Calculated properties

crystal & case & functional & remark & result \\
\hline
amorphous HfO2 on amorphous InGaZn4O7 & Hf atom (bonded to 6 O at 2.01 to 2.24 Å; 2.5 Å from the defect's centre; 4.3 Å into the amorphous HfO2 from the interface) at an O vacancy (charge +2; 3.1 Å into the amorphous HfO2 from the interface) in a stack & HSE06 ΔSCF & atoms' shifts narrowly missed their lab check; one small model of the interface; includes a wider rearrangement of the stack; the frozen core made Hf's shifts 21% too large in test molecules & core-level Hf 4f binding-energy shift (relative to the same atom without the defect) -0.08 eV \\
m-HfO$_{2}$(001) on a-SiO$_{2}$ & Hf atom (bonded to 5 O at 1.97 to 2.29 Å; 1.9 Å from the defect's centre; 1.1 Å into the monoclinic HfO2 from the interface) at an O vacancy (charge +1; spin moment 1 μB; 0.7 Å into the monoclinic HfO2 from the interface) in a stack & HSE06 ΔSCF & atoms' shifts narrowly missed their lab check; one small model of the interface; the mean of any spin-split line; the frozen core made Hf's shifts 21% too large in test molecules & core-level Hf 4f binding-energy shift (relative to the mean line inside the monoclinic HfO2 without the defect) 0.15 eV \\
sapphire (Al$_{2}$O$_{3}$) & (Hf$_{Al}$–F$_{O}$) defect complex, charge -2, atom: Hf with 5 O at 2.08 to 2.46 Å, 1 F at 2.18 Å and 1 Al at 2.60 Å, part of the defect & PBEsol ΔSCF on r2SCAN geometries & such values missed their lab check, which had only other elements; the frozen core may make Hf's shifts 10 to 20% too large & core-level Hf 4f binding-energy shift (relative to Hf on Al's site at charge +1) -3.78 eV \\
a-HfO$_{2}$/a-InGaZnO$_{4}$ stack & Hf atom (bonded to 6 O at 2.01 to 2.23 Å; 2.3 Å from the defect's centre; 0.4 Å into the amorphous HfO2 from the interface) at an O vacancy (charge 0; 0.9 Å into the amorphous InGaZnO4 from the interface) in a stack & HSE06 ΔSCF & atoms' shifts narrowly missed their lab check; one small model of the interface; the frozen core made Hf's shifts 21% too large in test molecules & core-level Hf 4f binding-energy shift (relative to the same atom without the defect) -0.24 eV \\